V₄Cr₂Mn₃ (space group P-3m1) was studied in DFT (r2SCAN), where its field gradient Vzz (Cr) equals 0.14 ×10²¹ V/m², its field gradient's asymmetry (Cr) equals 0.00, its quadrupole coupling size (Cr) equals 0.494 MHz and its highest NQR line (Cr) equals 0.247 MHz. Within DFT (r2SCAN), Ti₂Ta₂VB₆ (space group Cmmm) is found to have a field gradient Vzz (Ti) of -1.35 ×10²¹ V/m², a field gradient's asymmetry (Ti) of 0.38, a quadrupole coupling size (Ti) of 8.06 MHz, a highest NQR line (Ti) of 1.70 MHz, a field gradient Vzz (Ta) of -7.92 ×10²¹ V/m² and a field gradient's asymmetry (Ta) of 0.50. La₅CuZn₄ (space group P4/mmm) was studied in DFT (r2SCAN), where its field gradient Vzz (Cu) equals -0.36 ×10²¹ V/m², its field gradient's asymmetry (Cu) equals 0.00, its quadrupole coupling size (Cu) equals 1.93 MHz and its highest NQR line (Cu) equals 0.966 MHz. Within r²SCAN+U+rVV10, Na₂Co₂(C₂O₄)₃·2H₂O (space group P2₁/c) is found to have a field gradient Vzz (Na) of -0.99 ×10²¹ V/m², a field gradient's asymmetry (Na) of 0.16, a quadrupole coupling size (Na) of 2.50 MHz, a highest NQR line (Na) of 1.26 MHz, a field gradient Vzz (Co) of 10.5 ×10²¹ V/m² and a field gradient's asymmetry (Co) of 0.15. Within DFT (r2SCAN), Pb₂UO₅ (space group C2/c) is found to have a field gradient Vzz (Pb) of 14.6 ×10²¹ V/m², a field gradient's asymmetry (Pb) of 0.70, a field gradient Vzz (U) of 31.3 ×10²¹ V/m² and a field gradient's asymmetry (U) of 0.42. LaNiRhAs₂ (space group P4/nmm) was studied in DFT (r2SCAN), where its field gradient Vzz (La) equals -2.17 ×10²¹ V/m², its field gradient's asymmetry (La) equals 0.28, its quadrupole coupling size (La) equals 10.8 MHz, its highest NQR line (La) equals 2.30 MHz, its field gradient Vzz (Rh) equals -3.87 ×10²¹ V/m² and its field gradient's asymmetry (Rh) equals 0.35. Within DFT (r2SCAN), LaRuBN (space group P4/nmm) is found to have a field gradient Vzz (La) of -4.06 ×10²¹ V/m², a field gradient's asymmetry (La) of 0.00, a quadrupole coupling size (La) of 20.2 MHz, a highest NQR line (La) of 4.34 MHz, a field gradient Vzz (Ru) of 9.14 ×10²¹ V/m² and a field gradient's asymmetry (Ru) of 0.00. Within DFT (r2SCAN), Ti₂RuZn (space group P4/mmm) is found to have a field gradient Vzz (Ti) of -0.58 ×10²¹ V/m², a field gradient's asymmetry (Ti) of 0.00, a quadrupole coupling size (Ti) of 3.48 MHz, a highest NQR line (Ti) of 0.745 MHz, a field gradient Vzz (Ru) of 0.86 ×10²¹ V/m² and a field gradient's asymmetry (Ru) of 0.00. MnFeCo₂P₂ (space group Pmc2₁) was studied in DFT (r2SCAN), where its field gradient Vzz (Mn) equals -1.05 ×10²¹ V/m², its field gradient's asymmetry (Mn) equals 0.37, its quadrupole coupling size (Mn) equals 8.36 MHz, its highest NQR line (Mn) equals 2.44 MHz, its field gradient Vzz (Fe) equals -0.92 ×10²¹ V/m² and its field gradient's asymmetry (Fe) equals 0.86. KBiCdBr6 (space group P-31c) was studied in r²SCAN+rVV10, where its field gradient Vzz (K) equals -0.159 ×10²¹ V/m², its field gradient's asymmetry (K) equals 0.00, its quadrupole coupling size (K) equals 0.232 MHz, its highest NQR line (K) equals 0.116 MHz, its field gradient Vzz (Bi) equals 0.52 ×10²¹ V/m² and its field gradient's asymmetry (Bi) equals 0.00. Within r²SCAN+U, AgScCr₂O₇ (space group C2) is found to have a field gradient Vzz (Cr) of -5.78 ×10²¹ V/m², a field gradient's asymmetry (Cr) of 0.32, a quadrupole coupling size (Cr) of 21.0 MHz and a highest NQR line (Cr) of 10.7 MHz. Mg₂HfVO₆ (space group P1) was studied in r²SCAN+U, where its field gradient Vzz (Hf) equals 15.6 ×10²¹ V/m², its field gradient's asymmetry (Hf) equals 0.26, its quadrupole coupling size (Hf) equals 1270 MHz, its highest NQR line (Hf) equals 270 MHz, its field gradient Vzz (V) equals 7.93 ×10²¹ V/m² and its field gradient's asymmetry (V) equals 0.09. Within r²SCAN+rVV10, YScSe₃ (space group C2/m) is found to have a field gradient Vzz (Y) of -2.89 ×10²¹ V/m² and a field gradient's asymmetry (Y) of 0.47. Within r²SCAN+rVV10, AgGaTeS (space group Cc) is found to have a field gradient Vzz (Te) of -31.2 ×10²¹ V/m², a field gradient's asymmetry (Te) of 0.67, a field gradient Vzz (S) of 7.33 ×10²¹ V/m², a field gradient's asymmetry (S) of 1, a quadrupole coupling size (S) of 12.3 MHz and a highest NQR line (S) of 7.10 MHz. Within r²SCAN+U+rVV10, Tl₂MoOF₅ (space group I4mm) is found to have a field gradient Vzz (O) of -6.18 ×10²¹ V/m², a field gradient's asymmetry (O) of 0.00, a quadrupole coupling size (O) of 3.83 MHz and a highest NQR line (O) of 1.15 MHz. K₃Cd₄F₁₂ (space group Im-3) was studied in DFT (r2SCAN), where its field gradient Vzz (F) equals 11.8 ×10²¹ V/m² and its field gradient's asymmetry (F) equals 0.06.